Computed values

amorphous HfO2 with 6.7 OH per 100 Å² of surface, HfCl4 adsorbed on a full inhibitor layer of aniline (bound by aniline + OH* → C6H6N* + H2O; 4.2 per nm²), less one molecule per cell,, 1.19 nm² cell, gas at 10 Pa by transition-state theory on HSE06-D3(BJ)//r2SCAN+rVV10 (remark: not checked against measurements; it binds more strongly between the inhibitors; one patch of a glass that a learned potential made; rates may be too high at low temperature; with estimated vibrations) => log10 of the equilibrium fractional coverage by the intact molecule at 250 °C, ignoring reactions -4.9
amorphous SiO2 with 4.1 OH per 100 Å² of surface, reaction C2F3O2* + H2O → CF3COOH + OH* at a full inhibitor layer of CF3COOH (bound by CF3COOH + OH* → C2O2F3* + H2O; 3.4 per nm²), 1.45 nm² cell by HSE06-D3(BJ)//r2SCAN+rVV10 (remark: r2SCAN+rVV10 missed its lab check on layers' densities and losses; an unconfirmed saddle; one patch of a glass that a learned potential made; the slab has a lower form) => transition-state energy relative to the adsorbed state 0.77 eV, transition-state energy referenced to the reactants at infinite separation 0.25 eV
bare TiN(100), reaction Mo(cht)(CO)3 → Mo(cht)(CO)2* + CO* (Mo(cht)(CO)3 = tricarbonyl(cycloheptatriene)molybdenum) at a full inhibitor layer of 3-hexyne (bound by hexyne → C6H9* + ½ H2; 2.8 per nm²), 1.78 nm² cell, gas at 10 Pa by transition-state theory on rev-vdW-DF2//r2SCAN+rVV10 (remark: not checked against measurements; from a constrained structure, not a true saddle; with estimated vibrations) => base-10 logarithm of the unimolecular rate constant from the adsorbed state in s⁻¹ at 250 °C -8.4
clean tungsten (110) surface, inhibitor layer of benzenethiol (bound by PhSH → C6H5S* + ½ H2), 1.48 nm² cell by rev-vdW-DF2//r2SCAN+rVV10 (remark: r2SCAN+rVV10 missed its lab check on layers' densities and losses) => reaction energy per added molecule from 0 to 0.7 per nm² -4.32 eV
clean molybdenum (110) surface, reaction MoCl5 → MoCl4* + Cl* at a full inhibitor layer of FC6H4NH2 (bound by FC6H4NH2 → C6H5NF* + ½ H2; 2.6 per nm²), 1.54 nm² cell, gas at 10 Pa by transition-state theory on r2SCAN+rVV10 (remark: not checked against measurements; from a constrained structure, not a true saddle; the inhibitors move aside, over an unknown barrier; with estimated vibrations) => log10 of the reactive sticking probability at 400 °C 0.0
OH-terminated a-WO3 (4.1 OH/nm²) as a model for tungsten native oxide, reaction Mo(cht)(CO)3 → C10H7MoO3* + H* (by C-H scission; Mo(cht)(CO)3 = tricarbonyl(cycloheptatriene)molybdenum), 1.46 nm² cell, gas at 10 Pa by transition-state theory on HSE06-D3(BJ)//r2SCAN+rVV10 (remark: r2SCAN+rVV10 missed its lab check on sticking probabilities; a higher saddle may lie on the way; an unconfirmed saddle; an upper limit; one patch of a glass that a learned potential made; with estimated vibrations) => base-10 logarithm of the unimolecular rate constant from the adsorbed state in s⁻¹ at 250 °C -5.7
clean ruthenium (0001) surface, reaction TiBr4 → TiBr3* + Br* at a full inhibitor layer of aniline (bound by aniline → C6H6N* + ½ H2; 1.9 per nm²), less one molecule per cell,, 1.57 nm² cell by optB88-vdW//r2SCAN+rVV10 (remark: not checked against measurements; other bonds change too) => reaction energy to the adsorbed products, relative to the separated reactants -3.92 eV
bare Cu(111), reaction C5H7N2* + H2 → IMe + H* at a full inhibitor layer of 1,3-dimethylimidazol-2-ylidene (bound by IMe → C5H7N2* + ½ H2; 3.4 per nm²), 1.48 nm² cell, gas at 10 Pa by transition-state theory on rev-vdW-DF2//r2SCAN+rVV10 (remark: r2SCAN+rVV10 missed its lab check on layers' densities and losses; a higher saddle may lie on the way) => k_B T² d ln k/dT for the reaction from the adsorbed state at 250 °C 0.85 eV, base-10 logarithm of the unimolecular rate constant from the adsorbed state in s⁻¹ at 250 °C 2.2, log10 of the backward rate constant (s⁻¹) at 250 °C -0.5, log10 of the reactive sticking probability at 250 °C -10.3
(0001) surface of β-Si3N4 bearing 6.0 Si-H bonds and 6.0 NH groups per square nanometer, reaction Si-H* + Ru(tmm)(CO)3 → Si-Ru(CO)3(tmm·H)* (Ru(tmm)(CO)3 = tricarbonyl(trimethylenemethane)ruthenium), 1.50 nm² cell, gas at 10 Pa by transition-state theory on ωB97M-V//r2SCAN+rVV10 (remark: r2SCAN+rVV10 missed its lab check on sticking probabilities; from a constrained structure, not a true saddle; with estimated vibrations) => base-10 logarithm of the unimolecular rate constant from the adsorbed state in s⁻¹ at 250 °C -14.4